{"compound": "CrTi3S6", "space_group": "R-3", "system": "j: 0.2, double counting: fixed, bands: pbesol, kelvin: 600", "method": "PBEsol+DMFT at 600 K with J = 0.2 eV and a fixed double counting", "spectral weight on magnetic ions normalised to the total at the poorer edge of the DMFT energy gap, assigned 0 if there is no gap or a broad band sets it [%]": 0.00}
{"compound": "SnFe₃", "space_group": "Pm3̄m", "system": "double counting: fixed, bands: r2scan, kelvin: 600", "method": "r²SCAN+DMFT at 600 K with a fixed double counting", "spectral weight on magnetic ions normalised to the total at the poorer edge of the DMFT energy gap, assigned 0 if there is no gap or a broad band sets it [%]": 0.00, "mean long-time local moment on iron in dynamical mean-field theory [μ_B]": 1.91}